When a (001)-oriented bcc Fe surface (film 12.6 angstroms in thickness) is calculated with DFT-PBE, the net magnetic moment μ is 2.3 μB/atom.
We ran PBE+D3(BJ) on TiZrNTe2 (R3m, #160) and found that its unit cell dimension a is 3.365 angstrom, its c lattice constant is 29.54 angstrom, its mass per unit volume is 7.022 g/cc, its average nearest-neighbour interatomic distance is 2.474 angstrom and its average layer spacing d_avg is 9.847 angstrom.
In experiments on PbS (Fm-3m), the band gap is 0.41 eV (bulk). We ran DFT-r2SCAN on galena (PbS) (Fm-3m) and found that its calculated largest spacing between adjacent energy levels near the Fermi level is 0.561 eV and its calculated gap between the highest occupied and lowest unoccupied levels is 0.561 eV.
We ran HSE06@PBE on a (11-20)-oriented ordered Mg0.5Zn0.5Te surface (R3m, #160) (film 6.6 angstroms in thickness) and found that its E_vac − E_CBM is 3.3 eV.